r²SCAN ΔSCF on r²SCAN+rVV10 geometries gives a surface Cu atom (bonded to 8 Cu, and to 2 O of the adsorbate; level with the adsorbate-free surface's top heavy atom) beside reacted H2O2 (split into 2 × OH (on Cu)) on bare Cu(100) (coverage 0.99 per nm²) (remark: other products may be lower) a Cu 2p3/2 core-level binding energy relative to E<sub>F</sub> (calibrated against one experimental peak) of 932.30 eV, a Cu 2p3/2 binding energy shift relative to the substrate peak of -0.50 eV, an initial-state term of ΔE<sub>B</sub>(Cu 2p3/2) relative to the substrate line of -0.80 eV and a Cu 2p3/2 final-state shift vs. the substrate line of 0.30 eV.